Computed values

DFT (PBEsol) run on rutile CrO2 [P42/mnm], (100) surface, 8.8 Å film finished: DOS near E_F (about ±0.2 eV) = 0.362 states/eV per atom, DOS spin polarization near E_F = 100 %, largest local magnetic moment (spin contribution) = 1.740 μB
DFT (r2SCAN) run on NaLi3H8O4Cl4 [C2/m] finished: mean atomic volume = 11.8 Å3/atom
B3LYP run on SnSi5N8 [Pm], O substituting for N (site 6 of 8), 1 in 16 (remark: doubtful: the run may have ended in a false, metastable or unconverged electronic or spin state) finished: theoretical largest energy gap near the Fermi level = 2.000 eV, theoretical HOMO-LUMO energy gap ΔE_HL = 0.000 eV, net spin magnetic moment per cell = 0.500 μB, largest local magnetic moment (spin contribution) = 0.096 μB
DFT (PBE) run on AlCu2N2I [I-4m2], (1 0 0) facet, 7.6 Å thick film finished: DOS near E_F (about ±0.2 eV) = 0.650 states/eV per atom